Simulation summary

* VI2Br (space group Amm2, #38): r²SCAN+U+rVV10 density of states effective mass for electrons 8.4 m_e, effective density of states in the conduction band at 300 K 6.1e+20 per cm³, CB1–CB2 separation within the CBM spin channel 0.00 eV, hole mass 1.5 m_e, mh* (DOS) 2.3 m_e, valence band effective density of states Nv at 300 K 8.8e+19 per cm³
* C9H11MnN9O2 (space group C2/c, #15): r²SCAN+rVV10 density of states effective mass for electrons 10 m_e, effective density of states in the conduction band at 300 K 8.4e+20 per cm³, CB1–CB2 separation within the CBM spin channel 0.00 eV, separation between Ec↑ and Ec↓ 0.09 eV, hole mass 25 m_e, mh* (DOS) 8.8 m_e
* VMg4O5 (space group I4/m, #87): r²SCAN+U density of states effective mass for electrons 0.38 m_e, effective density of states in the conduction band at 300 K 5.8e+18 per cm³, CB1–CB2 separation within the CBM spin channel 1.24 eV, hole mass 30 m_e, mh* (DOS) 37 m_e, valence band effective density of states Nv at 300 K 5.5e+21 per cm³
* PuF5 (space group I4/m): r²SCAN+rVV10 density of states effective mass for electrons 28 m_e, effective density of states in the conduction band at 300 K 3.7e+21 per cm³, CB1–CB2 separation within the CBM spin channel 0.29 eV, hole mass 45 m_e, mh* (DOS) 23 m_e, valence band effective density of states Nv at 300 K 2.7e+21 per cm³
* Sn2Ba3As4 (space group P2_1/c, #14): r²SCAN+rVV10 density of states effective mass for electrons 1.4 m_e, effective density of states in the conduction band at 300 K 4.1e+19 per cm³, energy separation between the two lowest conduction bands 0.00 eV, hole mass 1.3 m_e, mh* (DOS) 1.5 m_e, valence band effective density of states Nv at 300 K 4.8e+19 per cm³
* C3H5F6FeN4O3P (space group P-1): r²SCAN+rVV10 density of states effective mass for electrons 20 m_e, effective density of states in the conduction band at 300 K 2.3e+21 per cm³, energy separation between the two lowest conduction bands 0.00 eV, hole mass 19 m_e, mh* (DOS) 16 m_e, valence band effective density of states Nv at 300 K 1.7e+21 per cm³
* BaGeMoO5 (space group C2/c, #15): r²SCAN+U density of states effective mass for electrons 6.4 m_e, effective density of states in the conduction band at 300 K 4e+20 per cm³, CB1–CB2 separation within the CBM spin channel 0.00 eV, hole mass 0.57 m_e, mh* (DOS) 5.1 m_e, valence band effective density of states Nv at 300 K 2.9e+20 per cm³
* V2HoK2RbO8 (space group P-3m1, #164): DFT (r2SCAN) density of states effective mass for electrons 2.7 m_e, effective density of states in the conduction band at 300 K 1.1e+20 per cm³, energy separation between the two lowest conduction bands 0.00 eV, hole mass 3.5 m_e, mh* (DOS) 9.9 m_e, valence band effective density of states Nv at 300 K 7.9e+20 per cm³
* Ga2Po5 (space group I4/m, #87): r²SCAN+rVV10 density of states effective mass for electrons 0.38 m_e, effective density of states in the conduction band at 300 K 6e+18 per cm³, energy separation between the two lowest conduction bands 0.84 eV, hole mass 0.34 m_e, mh* (DOS) 3.5 m_e, valence band effective density of states Nv at 300 K 1.6e+20 per cm³
* V4SrRb2O12 (space group P4/nbm, #125): DFT (r2SCAN) density of states effective mass for electrons 3.9 m_e, effective density of states in the conduction band at 300 K 1.9e+20 per cm³, energy separation between the two lowest conduction bands 0.00 eV, hole mass 5.5 m_e, mh* (DOS) 5.4 m_e, valence band effective density of states Nv at 300 K 3.2e+20 per cm³
* ordered Cs0.5Rb0.5CaBi (space group P4mm, #99): r²SCAN+rVV10 density of states effective mass for electrons 0.19 m_e, effective density of states in the conduction band at 300 K 2.1e+18 per cm³, energy separation between the two lowest conduction bands 0.70 eV, hole mass 3.1 m_e, mh* (DOS) 9.0 m_e, valence band effective density of states Nv at 300 K 6.8e+20 per cm³
* PbK2P4O12 (space group I-4, #82): DFT (r2SCAN) density of states effective mass for electrons 7.5 m_e, effective density of states in the conduction band at 300 K 5.2e+20 per cm³, energy separation between the two lowest conduction bands 0.18 eV, hole mass 1.9 m_e, mh* (DOS) 1.8 m_e, valence band effective density of states Nv at 300 K 5.9e+19 per cm³
* CrRb2H5 (space group P4/mmm, #123): DFT (r2SCAN) density of states effective mass for electrons 2.3 m_e, effective density of states in the conduction band at 300 K 8.9e+19 per cm³, CB1–CB2 separation within the CBM spin channel 0.67 eV, mh* (DOS) 30 m_e, valence band effective density of states Nv at 300 K 4.2e+21 per cm³, splitting between the top valence band and the next same-spin band 0.08 eV
* C10H6N2S2 (space group C2/c, #15): r²SCAN+rVV10 density of states effective mass for electrons 1.2 m_e, effective density of states in the conduction band at 300 K 3.5e+19 per cm³, energy separation between the two lowest conduction bands 0.66 eV, hole mass 2.9 m_e, mh* (DOS) 5.5 m_e, valence band effective density of states Nv at 300 K 3.2e+20 per cm³
* caesium aluminium sulfate (space group P-3m1, #164): DFT (r2SCAN) density of states effective mass for electrons 0.52 m_e, effective density of states in the conduction band at 300 K 9.3e+18 per cm³, energy separation between the two lowest conduction bands 1.30 eV, hole mass 3.9 m_e, mh* (DOS) 9.7 m_e, valence band effective density of states Nv at 300 K 7.6e+20 per cm³
* Pu2H4Se (space group R-3m): DFT (r2SCAN) density of states effective mass for electrons 3.2 m_e, effective density of states in the conduction band at 300 K 1.5e+20 per cm³, CB1–CB2 separation within the CBM spin channel 0.44 eV, hole mass 7.3 m_e, mh* (DOS) 17 m_e, valence band effective density of states Nv at 300 K 1.7e+21 per cm³
* CuSbP2O8 (space group P2_1/m, #11): DFT (r2SCAN) density of states effective mass for electrons 2.5 m_e, effective density of states in the conduction band at 300 K 1e+20 per cm³, CB1–CB2 separation within the CBM spin channel 0.06 eV, hole mass 2.0 m_e, mh* (DOS) 5.6 m_e, valence band effective density of states Nv at 300 K 3.3e+20 per cm³
* SmTlK2I6 (space group R3, #146): r²SCAN+rVV10 density of states effective mass for electrons 2.6 m_e, effective density of states in the conduction band at 300 K 1.1e+20 per cm³, energy separation between the two lowest conduction bands 0.11 eV, hole mass 2.1 m_e, mh* (DOS) 3.2 m_e, valence band effective density of states Nv at 300 K 1.4e+20 per cm³
* Cu4TiTe4 (space group I-42m): DFT (r2SCAN) density of states effective mass for electrons 2.3 m_e, effective density of states in the conduction band at 300 K 8.6e+19 per cm³, energy separation between the two lowest conduction bands 0.06 eV, hole mass 1.2 m_e, mh* (DOS) 3.7 m_e, valence band effective density of states Nv at 300 K 1.8e+20 per cm³
* RuCaNa2O4 (space group Imma, #74): DFT (r2SCAN) density of states effective mass for electrons 4.4 m_e, effective density of states in the conduction band at 300 K 2.3e+20 per cm³, CB1–CB2 separation within the CBM spin channel 0.03 eV, hole mass 2.2 m_e, mh* (DOS) 6.1 m_e, valence band effective density of states Nv at 300 K 3.8e+20 per cm³
* C6H4BrNO2 (space group P2_1/c, #14): r²SCAN+rVV10 density of states effective mass for electrons 8.7 m_e, effective density of states in the conduction band at 300 K 6.4e+20 per cm³, energy separation between the two lowest conduction bands 0.00 eV, hole mass 3.2 m_e, mh* (DOS) 3.0 m_e, valence band effective density of states Nv at 300 K 1.3e+20 per cm³
* Fe8Co3ZnO16 (space group P-4m2, #115): r²SCAN+U density of states effective mass for electrons 1.5 m_e, effective density of states in the conduction band at 300 K 4.5e+19 per cm³, CB1–CB2 separation within the CBM spin channel 0.00 eV, separation between Ec↑ and Ec↓ 2.16 eV, hole mass 1.9 m_e, mh* (DOS) 1.8 m_e
* Mn2CrSi6 (space group C222, #21): DFT (r2SCAN) density of states effective mass for electrons 5.2 m_e, effective density of states in the conduction band at 300 K 2.9e+20 per cm³, CB1–CB2 separation within the CBM spin channel 0.15 eV, hole mass 2.1 m_e, mh* (DOS) 6.9 m_e, valence band effective density of states Nv at 300 K 4.5e+20 per cm³
* In3PS3 (space group Pmn2_1, #31): r²SCAN+rVV10 density of states effective mass for electrons 0.19 m_e, effective density of states in the conduction band at 300 K 2e+18 per cm³, energy separation between the two lowest conduction bands 0.82 eV, hole mass 1.4 m_e, mh* (DOS) 2.5 m_e, valence band effective density of states Nv at 300 K 1e+20 per cm³
* Th6IrCl15 (space group Im-3m): r²SCAN+rVV10 density of states effective mass for electrons 5.2 m_e, effective density of states in the conduction band at 300 K 3e+20 per cm³, energy separation between the two lowest conduction bands 0.16 eV, hole mass 1.1 m_e, mh* (DOS) 5.2 m_e, valence band effective density of states Nv at 300 K 3e+20 per cm³
* Ba2Sr3CaTe6 (space group C2/m): r²SCAN+rVV10 density of states effective mass for electrons 0.74 m_e, effective density of states in the conduction band at 300 K 1.6e+19 per cm³, energy separation between the two lowest conduction bands 0.46 eV, hole mass 0.68 m_e, mh* (DOS) 1.1 m_e, valence band effective density of states Nv at 300 K 2.9e+19 per cm³
* ordered Rb0.4Li0.6Br (space group C2/m, #12): r²SCAN+rVV10 density of states effective mass for electrons 0.37 m_e, effective density of states in the conduction band at 300 K 5.5e+18 per cm³, energy separation between the two lowest conduction bands 1.43 eV, hole mass 1.9 m_e, mh* (DOS) 2.5 m_e, valence band effective density of states Nv at 300 K 9.8e+19 per cm³
* ordered TlIn0.5Ga0.5Br2 (space group P2/m, #10): r²SCAN+rVV10 density of states effective mass for electrons 0.42 m_e, effective density of states in the conduction band at 300 K 6.7e+18 per cm³, energy separation between the two lowest conduction bands 0.04 eV, hole mass 0.34 m_e, mh* (DOS) 0.50 m_e, valence band effective density of states Nv at 300 K 8.8e+18 per cm³
* KVS2O8 (space group C2/m, #12): r²SCAN+U density of states effective mass for electrons 11 m_e, effective density of states in the conduction band at 300 K 9.1e+20 per cm³, CB1–CB2 separation within the CBM spin channel 1.26 eV, hole mass 7.7 m_e, mh* (DOS) 9.0 m_e, valence band effective density of states Nv at 300 K 6.8e+20 per cm³
* BiCsBrF3 (space group C2/m, #12): DFT (r2SCAN) density of states effective mass for electrons 1.3 m_e, effective density of states in the conduction band at 300 K 3.9e+19 per cm³, energy separation between the two lowest conduction bands 0.87 eV, hole mass 4.3 m_e, mh* (DOS) 6.7 m_e, valence band effective density of states Nv at 300 K 4.3e+20 per cm³
* C12H11IO (space group P-1, #2): r²SCAN+rVV10 density of states effective mass for electrons 2.3 m_e, effective density of states in the conduction band at 300 K 8.6e+19 per cm³, energy separation between the two lowest conduction bands 0.29 eV, hole mass 7.9 m_e, mh* (DOS) 11 m_e, valence band effective density of states Nv at 300 K 8.6e+20 per cm³
* Ta4SrO11 (space group P6_322, #182): DFT (r2SCAN) density of states effective mass for electrons 9.4 m_e, effective density of states in the conduction band at 300 K 7.2e+20 per cm³, energy separation between the two lowest conduction bands 0.00 eV, hole mass 3.9 m_e, mh* (DOS) 4.4 m_e, valence band effective density of states Nv at 300 K 2.3e+20 per cm³